Calculated properties

crystal & symmetry & functional & formation energy referenced to the Amm2 phases of RbHPo and CsHPo [meV per atom] \\
\hline
orthorhombic ordered Cs0.5Rb0.5HPo & Amm2 & PET-MAD-S 1.6 (machine-learned potential) & 5.762 \\